Task: estimate the DD-PBE0 on HSE06 geometries result for Zn at the In position complexed with F at the O position (ZnIn–FO) in bixbyite indium sesquioxide (charge +1, spin 1/2, on the In site with 6 O at a mean 2.19 Å, about C1 symmetry, nucleus: In with 6 O at 2.12 to 2.39 Å, 4.78 Å from the atom with the most spin) (remark: the isotropic part lacks core polarization).
Answer: isotropic part of the ¹¹⁵In hyperfine interaction -160 MHz and b(¹¹⁵In) (A∥ = a + 2b) 1.99 MHz

Q: What does HSE give for Sc at the Hf position complexed with In at the Hf position (ScHf–InHf) in monoclinic hafnium dioxide (No. 14) (charge -1, spin 1/2, about C1 symmetry, nucleus: In with 7 O at 2.10 to 2.40 Å, part of the defect, 2.4 Å from the atom with the most spin) (remark: a lower, rearranged state exists; the isotropic part lacks core polarization)?
A: The isotropic part of the ¹¹⁵In hyperfine interaction is -146 MHz and the b(¹¹⁵In) (A∥ = a + 2b) is 4.17 MHz.

Task: estimate the DD-PBE0 on HSE06 geometries result for In at the Ga position complexed with Fe at the Ga position (InGa–FeGa) in β-gallia (No. 12) (charge 0, spin 5/2, on the Ga site with 6 O at a mean 2.00 Å and the Ga site with 6 O at a mean 2.00 Å, about C1 symmetry, nucleus: In with 6 O at 2.08 to 2.19 Å, part of the defect, 3.1 Å from the atom with the most spin) (remark: the isotropic part lacks core polarization).
Answer: isotropic part of the ¹¹⁵In hyperfine interaction 6.00 MHz and b(¹¹⁵In) (A∥ = a + 2b) 0.60 MHz

Q: What does r²SCAN on HSE06 geometries give for Mn on In's site in zinc-blende InP (F-43m) (charge -1, spin 5/2, about Td symmetry, nucleus: In with 4 P at 2.55 to 2.56 Å, 8.35 Å from the atom with the most spin, mean of 12 alike) (remark: the isotropic part lacks core polarization; in a test radical the isotropic part was over 25% off the all-electron value)?
A: The isotropic part of the ¹¹⁵In hyperfine interaction is 2.40 MHz and the b(¹¹⁵In) (A∥ = a + 2b) is 0.11 MHz.

Q: What does DD-PBE0 on HSE06 geometries give for Mg at the Zn position complexed with Li at the Zn position (MgZn–LiZn) in indium gallium zinc oxide (InGaZnO4) (No. 10) (Ga and Zn ordered in rows, charge 0, spin 1/2, about C1 symmetry, nucleus: In with 6 O at 2.14 to 2.26 Å, 3.11 Å from the atom with the most spin) (remark: the isotropic part lacks core polarization)?
A: The isotropic part of the ¹¹⁵In hyperfine interaction is -14.9 MHz and the b(¹¹⁵In) (A∥ = a + 2b) is -0.53 MHz.

Q: What does r²SCAN on HSE06 geometries give for S at a substitutional site complexed with In at a substitutional site (SSi–InSi) in c-elemental silicon (charge 0, spin 1/2, about C3v symmetry, nucleus: In with 3 Si at 2.52 Å and 1 S at 2.69 Å, part of the defect, 3.99 Å from the atom with the most spin) (remark: probably depends on the cell's size; the isotropic part lacks core polarization; in a test radical the isotropic part was over 25% off the all-electron value)?
A: The isotropic part of the ¹¹⁵In hyperfine interaction is 22.3 MHz and the b(¹¹⁵In) (A∥ = a + 2b) is 4.91 MHz.

Q: What does r²SCAN on HSE06 geometries give for In at the Ga position complexed with Cd at the Ga position (InGa–CdGa) in hexagonal gallium mononitride (charge +1, spin 1, about C1 symmetry, nucleus: In with 4 N at 2.10 to 2.12 Å, part of the defect, 5.15 Å from the atom with the most spin) (remark: the isotropic part lacks core polarization)?
A: The isotropic part of the ¹¹⁵In hyperfine interaction is -69.9 MHz and the b(¹¹⁵In) (A∥ = a + 2b) is 1.87 MHz.

Task: estimate the HSE result for In on Sn's site next to N on O's site in rutile SnO2 (P42/mnm) (charge +3, spin 1/2, about C1 symmetry, nucleus: In with 4 O at 1.97 to 2.23 Å and 1 N at 2.29 Å, part of the defect, 2.29 Å from the atom with the most spin) (remark: the isotropic part lacks core polarization).
Answer: isotropic part of the ¹¹⁵In hyperfine interaction 54.0 MHz and b(¹¹⁵In) (A∥ = a + 2b) 19.6 MHz